| Formula | Symmetry | System | Method | Result |
|---|---|---|---|---|
| alpha-cadmium indium selenide | - | neutral V_Cd, 28-atom cell, chemical potentials of the pure elements | DFT (PBEsol) | defect formation energy 2.7 eV |
| orthorhombic BC₂N | Pmm2, #25 | neutral V_C (next to 2 B and 2 C), 32 atoms/cell | DFT (PBE) | mean outward shift of the defect site's first shell of neighbours 0.029 Å; largest shift of a host atom 0.116 Å |